r2SCAN+rVV10//rev-vdW-DF2 run on Mo((CH3)3CN)2(N(CH3)2)(NH) adsorbed on Mo/N-terminated β-Mo2N(001) (remark: the same calculation in rev-vdW-DF2 missed its lab check; the program warned about an electronic state) finished: formation energy referenced to solid Mo and gas-phase CH4, NH3 and H2 = 3.82 eV
RPBE//rev-vdW-DF2 run on NH2 on the (111) surface of iridium (remark: the same calculation in rev-vdW-DF2 missed its lab check) finished: E_f (vs. NH3(g), H2(g)) = 0.08 eV
RPBE//rev-vdW-DF2 run on CH3CCH2 adsorbed on Si-terminated C54-TiSi2(111) (remark: the same calculation in rev-vdW-DF2 missed its lab check) finished: E_f (vs. CH4(g), H2(g)) = 3.34 eV
HISS run on N_O defect in melt-quenched amorphous InGaZnO4 (quench rate: 3 K/ps), at an O site originally bonded to Ga at 1.84 Å, Ga at 1.86 Å, In at 2.20 Å, Fermi level at the conduction band minimum, against ½N2 and ½O2 (remark: a learned potential made the glass; not checked against measurements, and a related check on crystals missed; a single hole may be bound too weakly; one site in one model) finished: ΔEf (charge 0) = 4.70 eV